{"formula": "B19 VPt", "xc": "HSE06", "density of states within about 0.4 eV of the Fermi level [states/eV per atom]": 0.769}
{"formula": "CsRbCd2Sb2", "sg": "C2/m", "xc": "PET-MAD-S 1.6 (machine-learned potential)", "volume [Å³/atom]": 38.9}
{"formula": "NpSbSe", "sg": "P4/nmm, tetragonal", "case": "I-for-Se substitution (I_Se), 1 in 8", "xc": "SCAN+rVV10", "density of states within about 0.4 eV of the Fermi level [states/eV per atom]": 2.166, "spin polarisation near the Fermi level [%]": 93.30, "net spin moment of the cell [μB]": 31.72, "largest spin moment on one atom [μB]": 4.047}
{"formula": "ZnIn2Se4", "case": "Li-for-Zn substitution (Li_Zn) in a sheet, 1 in 4", "xc": "WC", "remark": "doubtful: the moment doesn't fit the electron count, so bands are partly filled on this k-mesh", "net spin moment of the cell [μB]": 0.633, "largest spin moment on one atom [μB]": 0.075}
{"formula": "RuCuZn2", "sg": "R-3m, rhombohedral", "xc": "PBEsol", "elastic constant C33 [GPa]": 299.3, "elastic constant C44 [GPa]": 56.45, "Poisson's ratio (Hill average)": 0.338, "longitudinal speed of sound in a polycrystal [km/s]": 5.141, "transverse speed of sound in a polycrystal [km/s]": 2.542, "elastic Debye temperature [K]": 361.9}
{"formula": "BaWO4", "sg": "C2/c, monoclinic", "xc": "sX-LDA", "calculated widest gap near the Fermi level [eV]": 6.089, "calculated gap between filled and empty levels [eV]": 6.089}
{"formula": "Ba2Ag3In4Ga", "sg": "C222, orthorhombic", "case": "Pb-for-In substitution (Pb_In) (site 3 of 3), 1 in 12", "xc": "PBEsol", "substitution energy [eV]": 0.10}
{"formula": "MgTi2Pd4Zn", "sg": "R-3m", "case": "neutral Pd vacancy (14-fold site), 32-atom cell", "xc": "HISS", "density of states within about 0.4 eV of the Fermi level [states/eV per atom]": 0.542}
{"formula": "Sr2NbN3", "sg": "C2/c, monoclinic", "xc": "r2SCAN+SOC", "remark": "doubtful: it includes the strain energy of another functional's geometry", "formation energy [eV/atom]": -1.29}
{"formula": "CuZn8", "sg": "I4/mmm", "case": "In substituting for Zn (next to 2 Cu and 10 Zn), 1 in 24", "xc": "LDA", "remark": "doubtful: it includes the strain energy of another functional's geometry", "substitution energy [eV]": 0.97}
{"formula": "ZnPt20Ag15", "sg": "Cm, monoclinic", "xc": "PBEsol", "density of states within about 0.4 eV of the Fermi level [states/eV per atom]": 0.788}
{"formula": "Ta11Mo5", "sg": "Pm, monoclinic", "case": "neutral Ta vacancy (V_Ta) (site 5 of 8), 32-atom cell, Ta-rich", "xc": "r2SCAN+SOC", "remark": "doubtful: it includes the strain energy of another functional's geometry", "formation energy [eV]": 2.98}
{"formula": "TaNb5In2", "sg": "I4/mmm, tetragonal", "xc": "PBEsol", "bulk modulus [GPa]": 158}
{"formula": "Ag2TeS2Se(010) slab", "sg": "Cmc2_1, orthorhombic", "case": "12.6 Å film", "xc": "HSE06", "surface energy [J/m2]": 0.00}
{"formula": "Ba6PtAu2Zn", "sg": "R3, rhombohedral", "case": "neutral Au vacancy (V_Au) (next to 1 Zn), 30-atom cell", "xc": "HSE06", "density of states within about 0.4 eV of the Fermi level [states/eV per atom]": 0.684}
{"formula": "Y3Zn4Ga4", "sg": "C2/m, monoclinic", "case": "neutral Zn vacancy (V_Zn), 33-atom cell, from the pure elements", "xc": "r2SCAN+D3(BJ)", "remark": "doubtful: it includes the strain energy of another functional's geometry", "formation energy [eV]": 1.35}
{"formula": "Ba2Ag(010) slab", "sg": "Pnma, orthorhombic", "case": "4.8 Å film", "xc": "r2SCAN", "surface energy [J/m2]": 0.40}
{"formula": "AlSnO3", "sg": "P-31m, trigonal", "case": "Cd-for-Al substitution (Cd_Al), 1 in 6", "xc": "r2SCAN+D3(BJ)", "substitution energy [eV]": 8.24}
{"formula": "In3GaSe4", "sg": "R3m, rhombohedral", "case": "Br-for-Se substitution (Br_Se) (site 3 of 4), 1 in 16", "xc": "r2SCAN+D3(BJ)", "substitution energy [eV]": 0.84}
{"formula": "CdZnO2", "sg": "R3m, rhombohedral", "case": "N-for-O substitution (N_O) (next to 3 Cd and 1 Zn), 1 in 16", "xc": "LDA", "remark": "doubtful: it includes the strain energy of another functional's geometry", "substitution energy [eV]": 4.26}
{"formula": "Ba2LaTaO6", "sg": "C2/m, monoclinic", "case": "S-for-O substitution (S_O) (4-fold site), 4.17% S", "xc": "optB88-vdW", "calculated widest gap near the Fermi level [eV]": 3.085, "calculated gap between filled and empty levels [eV]": 3.085}
{"formula": "Ru7IrSi8", "sg": "Fmmm, orthorhombic", "case": "neutral Ir-on-Si antisite defect (Ir_Si) (next to 1 Ir, 7 Ru and 6 Si), 32-atom cell, from the pure elements", "xc": "HSE06", "remark": "doubtful: it includes the strain energy of another functional's geometry", "formation energy [eV]": 2.98}
{"formula": "LiTaO3", "sg": "P-1, triclinic", "case": "F-for-O substitution (F_O) (site 2 of 3), 1 in 18", "xc": "PBEsol", "net spin moment of the cell [μB]": 1, "largest spin moment on one atom [μB]": 0.193}
{"formula": "PtZn7", "sg": "Fm-3m, cubic", "case": "Au-for-Pt substitution (Au_Pt), 1 in 4", "xc": "PET-OMat-S (machine-learned potential)", "substitution energy [eV]": 0.96}